First-principles data

According to r2SCAN, Be2Cu [Fd-3m] (remark: not checked against measurements) has a ballistic conductance per area (across the (001) plane) of 0.573 ×10¹⁵ S/m², a ballistic conductance per area (across the (110) plane) of 0.560 ×10¹⁵ S/m², a ballistic conductance per area (across the (111) plane) of 0.552 ×10¹⁵ S/m² and a ballistic conductance per area (mean over all planes) of 0.563 ×10¹⁵ S/m². At the r2SCAN level, delta-AuSn [P63/mmc] (remark: not checked against measurements) shows a ballistic conductance per area (across the (0001) plane) of 0.680 ×10¹⁵ S/m², a ballistic conductance per area (across the (10-10) plane) of 0.699 ×10¹⁵ S/m², a ballistic conductance per area (across the (11-20) plane) of 0.712 ×10¹⁵ S/m², a ballistic conductance per area (across the (10-11) plane) of 0.672 ×10¹⁵ S/m² and a ballistic conductance per area (mean over all planes) of 0.677 ×10¹⁵ S/m². According to TASK, beta-WB [Cmcm] (remark: not checked against measurements) has a ballistic conductance per area (across the (111) plane) of 1.04 ×10¹⁵ S/m² and a ballistic conductance per area (mean over all planes) of 1.03 ×10¹⁵ S/m². According to HSE06, NbPtGe [Pnma] (r2SCAN structure, axes b < a < c) has a ballistic conductance per area (across the (111) plane) of 0.338 ×10¹⁵ S/m². According to PBEsol, KAu5 [P6/mmm] (r2SCAN structure) has a ballistic conductance per area (across the (0001) plane) of 0.487 ×10¹⁵ S/m², a ballistic conductance per area (across the (10-10) plane) of 0.367 ×10¹⁵ S/m², a ballistic conductance per area (across the (11-20) plane) of 0.374 ×10¹⁵ S/m² and a ballistic conductance per area (across the (10-11) plane) of 0.471 ×10¹⁵ S/m². According to LAK, CoMoB [Pnma] (structure optimized with r2SCAN, axes chosen so that c > a > b) has a ballistic conductance per area (across the (001) plane) of 0.186 ×10¹⁵ S/m², a ballistic conductance per area (across the (100) plane) of 0.180 ×10¹⁵ S/m², a ballistic conductance per area (across the (010) plane) of 0.248 ×10¹⁵ S/m², a ballistic conductance per area (across the (110) plane) of 0.232 ×10¹⁵ S/m², a ballistic conductance per area (across the (101) plane) of 0.187 ×10¹⁵ S/m² and a ballistic conductance per area (across the (011) plane) of 0.245 ×10¹⁵ S/m². At the PBEsol level, BaLiGe2 [Pnma] (structure optimized with r2SCAN, axes chosen so that c > a > b) shows a ballistic conductance per area (across the (111) plane) of 0.230 ×10¹⁵ S/m². At the LAK level, Tl2Mg5 [Ibam] (relaxed using the r2SCAN functional, c the shortest axis and b the longest) shows a ballistic conductance per area (across the (111) plane) of 0.475 ×10¹⁵ S/m². At the PBEsol level, tungsten digermanide (WGe2) [Pnma] (structure optimized with r2SCAN, axes chosen so that c > a > b) shows a ballistic conductance per area (across the (001) plane) of 0.111 ×10¹⁵ S/m², a ballistic conductance per area (across the (100) plane) of 0.103 ×10¹⁵ S/m², a ballistic conductance per area (across the (010) plane) of 0.145 ×10¹⁵ S/m², a ballistic conductance per area (across the (110) plane) of 0.138 ×10¹⁵ S/m², a ballistic conductance per area (across the (101) plane) of 0.113 ×10¹⁵ S/m² and a ballistic conductance per area (across the (011) plane) of 0.142 ×10¹⁵ S/m². At the LAK level, CuScSi [Pnma] (structure optimized with r2SCAN, axes chosen so that c > a > b) shows a ballistic conductance per area (across the (111) plane) of 0.217 ×10¹⁵ S/m². According to PBEsol, Pb2Rh [I4/mcm] (r²SCAN geometry) has a ballistic conductance per area (across the (001) plane) of 0.428 ×10¹⁵ S/m², a ballistic conductance per area (across the (100) plane) of 0.525 ×10¹⁵ S/m², a ballistic conductance per area (across the (110) plane) of 0.521 ×10¹⁵ S/m², a ballistic conductance per area (across the (101) plane) of 0.474 ×10¹⁵ S/m² and a ballistic conductance per area (across the (111) plane) of 0.479 ×10¹⁵ S/m². According to r2SCAN, TiNi2Cu [Pmmn] (r2SCAN structure, axes a < c < b) has a ballistic conductance per area (across the (001) plane) of 0.439 ×10¹⁵ S/m², a ballistic conductance per area (across the (100) plane) of 0.780 ×10¹⁵ S/m², a ballistic conductance per area (across the (010) plane) of 0.739 ×10¹⁵ S/m², a ballistic conductance per area (across the (110) plane) of 0.712 ×10¹⁵ S/m², a ballistic conductance per area (across the (101) plane) of 0.630 ×10¹⁵ S/m² and a ballistic conductance per area (across the (011) plane) of 0.559 ×10¹⁵ S/m². According to HSE06, FeTaP [Pnma] (structure optimized with r2SCAN, axes chosen so that c > a > b) has a ballistic conductance per area (across the (111) plane) of 0.211 ×10¹⁵ S/m². At the PBEsol level, GaAuZr [P-6m2] (r²SCAN geometry) shows a ballistic conductance per area (across the (0001) plane) of 0.219 ×10¹⁵ S/m², a ballistic conductance per area (across the (10-10) plane) of 0.202 ×10¹⁵ S/m², a ballistic conductance per area (across the (11-20) plane) of 0.204 ×10¹⁵ S/m² and a ballistic conductance per area (across the (10-11) plane) of 0.216 ×10¹⁵ S/m². At the HSE06 level, Ir2YSi2 [I4/mmm] (r²SCAN geometry) shows a ballistic conductance per area (across the (001) plane) of 0.509 ×10¹⁵ S/m², a ballistic conductance per area (across the (100) plane) of 0.365 ×10¹⁵ S/m², a ballistic conductance per area (across the (110) plane) of 0.349 ×10¹⁵ S/m², a ballistic conductance per area (across the (101) plane) of 0.393 ×10¹⁵ S/m² and a ballistic conductance per area (across the (111) plane) of 0.373 ×10¹⁵ S/m². According to LAK, CdBa [Pm-3m] (r²SCAN geometry) has a ballistic conductance per area (across the (001) plane) of 0.437 ×10¹⁵ S/m², a ballistic conductance per area (across the (110) plane) of 0.475 ×10¹⁵ S/m² and a ballistic conductance per area (across the (111) plane) of 0.500 ×10¹⁵ S/m². According to r2SCAN, B33 NiHf [Cmcm] (crystal structure from r2SCAN, cell edges a, c, b in order of increasing length) has a ballistic conductance per area (across the (111) plane) of 0.560 ×10¹⁵ S/m². According to HSE06, CdCu2Zr [Fm-3m] (r²SCAN geometry) has a ballistic conductance per area (across the (001) plane) of 0.407 ×10¹⁵ S/m², a ballistic conductance per area (across the (110) plane) of 0.430 ×10¹⁵ S/m² and a ballistic conductance per area (across the (111) plane) of 0.444 ×10¹⁵ S/m². At the LAK level, pyrite-type palladium diantimonide (r²SCAN geometry) shows a ballistic conductance per area (across the (001) plane) of 0.232 ×10¹⁵ S/m², a ballistic conductance per area (across the (110) plane) of 0.237 ×10¹⁵ S/m² and a ballistic conductance per area (across the (111) plane) of 0.238 ×10¹⁵ S/m². At the r2SCAN level, Rh2CaB2 [Fddd] (r²SCAN geometry, a < b < c setting) shows a ballistic conductance per area (across the (111) plane) of 0.195 ×10¹⁵ S/m². At the r2SCAN level, FeB-type YNi [Pnma] (r2SCAN structure, axes b < c < a) shows a ballistic conductance per area (across the (111) plane) of 0.515 ×10¹⁵ S/m². At the r2SCAN level, Re3Ge7 [Cmcm] (r2SCAN structure, axes a < b < c) shows a ballistic conductance per area (across the (111) plane) of 0.149 ×10¹⁵ S/m². According to LAK, Bi8Ni8SI [P4] (r²SCAN geometry) has a ballistic conductance per area (across the (001) plane) of 0.435 ×10¹⁵ S/m², a ballistic conductance per area (across the (100) plane) of 0.135 ×10¹⁵ S/m², a ballistic conductance per area (across the (110) plane) of 0.144 ×10¹⁵ S/m², a ballistic conductance per area (across the (101) plane) of 0.405 ×10¹⁵ S/m² and a ballistic conductance per area (across the (111) plane) of 0.381 ×10¹⁵ S/m². According to HSE06, CaPtGe2 [Immm] (r2SCAN structure, axes a < b < c) has a ballistic conductance per area (across the (001) plane) of 0.285 ×10¹⁵ S/m², a ballistic conductance per area (across the (100) plane) of 0.429 ×10¹⁵ S/m², a ballistic conductance per area (across the (010) plane) of 0.210 ×10¹⁵ S/m², a ballistic conductance per area (across the (110) plane) of 0.388 ×10¹⁵ S/m², a ballistic conductance per area (across the (101) plane) of 0.422 ×10¹⁵ S/m² and a ballistic conductance per area (across the (011) plane) of 0.237 ×10¹⁵ S/m².